* Ga-Zn-O in the amorphous phase (Ga:Zn at. ratio 1:5), Zn atom (bonded to 4 O; 3.47 Å from the defect) (the lower in coupling of 2 such) at an O vacancy (charge +2; the missing O was bonded to 4 Zn; nearest metals Zn at 2.1 Å, Zn at 2.3 Å, Zn at 2.3 Å, Zn at 2.4 Å and Zn at 2.9 Å): r2SCAN (remark: such values missed their lab check; a learned potential made the glass) quadrupole coupling C_Q of ⁶⁷Zn -17.6 MHz, field-gradient asymmetry η 0.37